DFT (PBEsol) run on Ba2Rh (P-3m1) (remark: without LO-TO splitting) finished: highest Γ-point phonon frequency = 107 cm^-1